Computed values

PBEsol predicts that P21/c Hf0.5Zr0.5O2 with 12.5% of the cations replaced by Ti (+2% biaxial strain relative to the polar phase's (111) plane, lowest-energy orientation for this phase, one Hf14Zr14Ti4O64 SQS cell) (remark: not checked against measurements) has a shortest edge of the pseudocubic cell of 4.906 Å, a middle edge of the pseudocubic cell of 5.087 Å and a longest edge of the pseudocubic cell of 5.280 Å. r2SCAN+rVV10 predicts that a single S adatom on Al(111) (remark: not checked against measurements) has an adsorption energy from the free atom (negative if bound) of -5.212 eV.